Computed values

With PBEsol, we obtain for monoclinic HfO$_{2}$ in P2$_{1}$/c (-1.5% isotropic strain within the (001) plane) an energy relative to the unstrained structure of 7.347 meV/atom and an average in-plane stress (tensile positive) of -6.813 GPa.

Calculations on SiSn in P-3m1 (+2% uniaxial strain along [11-20]) with SG4 yield an energy relative to the unstrained structure of 3.102 meV/atom and a uniaxial stress (+ tensile, − compressive) of 1.791 GPa.